{"compound": "NMe3 adsorbed on bare monoclinic ZrO2(-111)", "system": "coverage 0.75 per nm², intact", "method": "r2SCAN+rVV10", "shortest adsorbate–surface N–Zr distance [Å]": 2.53, "largest Δr(C–N) upon adsorption [Å]": 0.029}